an unsupported 8-cation-layer Hf0.5Zr0.5O2 (110) slab cleaved from the tetragonal P42/nmc phase (indexed on a 3.6 × 3.6 × 5.2 Å cell, Hf and Zr in alternate planes, with 2 H2O taken up on each face per 26 Å² cell) was studied in r2SCAN+rVV10 (remark: not checked against measurements; it may have no barrier to the lower form; only metastable), where its ECoN in cation layer 1 from the surface (mean of both sides) equals 7.6, its ECoN in cation layer 2 from the surface (mean of both sides) equals 6.3, its ECoN in cation layer 3 from the surface (mean of both sides) equals 6.9 and its ECoN in cation layer 4 from the surface (mean of both sides) equals 6.7.